TiFeCoSi [F-43m] (+1.5% biaxial strain in the (001) plane, other dimensions held) was studied in PBEsol, where its calculated energy gap equals 0.00 eV.